Computed values

## Au2GeO3 (P21/m)
rev-vdW-DF2 results
mean distance from the Ge site to its 3 nearest neighbours: 1.880 Å

## BaSrGe4 (P2/m)
r²SCAN results
mean distance from the Ge site to its 3 nearest neighbours: 2.599 Å

## Cl2Ge2O2Zn (C2/m)
r2SCAN+rVV10 results
mean distance from the Ge site to its 3 nearest neighbours: 2.041 Å

## Cs3GeSb3 (Cm)
r²SCAN results
mean distance from the Ge site to its 3 nearest neighbours: 2.756 Å